formula & symmetry & theory & remark & result \\
\hline
N2 Na1 Re1 & R3m, no. 160 & HSE & - & calculated Eg (direct) 2.69 eV \\
I1 Lu1 O1 & P4/nmm, no. 129 & HSE06+D3 & - & calculated Eg (direct) 4.47 eV; theoretical density 8.11 g/cm³; decomposition energy (negative if stable) -123 meV per atom \\
Ba2 C6 Cs2 Mg3 O18 & R-3, no. 148 & HSE06+D3 & - & calculated Eg (direct) 5.52 eV; theoretical density 3.95 g/cm³; decomposition energy (negative if stable) 21 meV per atom \\
Tl2ICl & P4/mmm & HSE & - & calculated Eg (direct) 2.46 eV \\
Br2 Ca2 Mg1 O2 & I4/mmm, no. 139 & r2SCAN+rVV10 & - & calculated Eg (direct) 4.82 eV \\
Li1 O6 Sb1 Te1 & R3, no. 146 & HSE & - & calculated Eg (direct) 3.33 eV \\
As2 Cu3 K3 & R-3m, no. 166 & HSE & - & calculated Eg (direct) 2.06 eV \\
Ag1 Ba1 Nd1 S3 & Cmcm, no. 63 & HSE & 4f levels left out & calculated Eg (direct) 2.71 eV \\